Simulation summary

## Na4O5U (space group I4/m, No. 87), +1.5% uniaxial strain along [001]
r2SCAN0 results
theoretical smallest direct gap: 5.117 eV